Computed values

r²SCAN gives the (011) surface of Sc2SeS2 (Immm) (ending in S over Sc) an outer atoms move out from slab middle (S) of -0.04 Å.
r2SCAN+rVV10 predicts that a (10-10) slab of Ho5Sb3 (#193) (outermost layer Sb, subsurface Ho) has an outer atoms move out from slab middle (Sb) of 0.05 Å.
r2SCAN+U gives a (0001) slab of Ca4MnF10 (#166) (outermost layer F, subsurface Ca, F, F, Ca, F and F) an outer atoms move out from slab middle (F) of 0.01 Å.
r2SCAN+rVV10 predicts that a (001) slab of BiIn2GaS6 (#11) (outermost layer S, subsurface S and Bi) has an outer atoms move out from slab middle (S) of 0.16 Å.